interstitial Cl in a-InGaZnO4 at a reduced density of 4.75 g/cm³, charge -1, as a chloride ion, with Cl bonded to In at 2.60 Å, Zn at 2.71 Å by r²SCAN (remark: a learned potential made the glass) -> highest harmonic LVM wavenumber of the defect in a rigid host 217 cm-1, Bader charge on that Cl atom -0.69 e